Calculated properties

## interstitial Cl in amorphous Ga-Zn-O with an Ga/Zn atomic ratio of 1/5, at a site where it rests at charge -1 as a chloride ion, with Cl bonded to Zn at 2.29 Å, Zn at 2.41 Å, Fermi level at the conduction band minimum, against ½Cl2
HSE06 (relaxed in HSE06) results
remark: a learned potential made the glass; not checked against measurements; one site in one model
defect formation energy, q = -1: -1.85 eV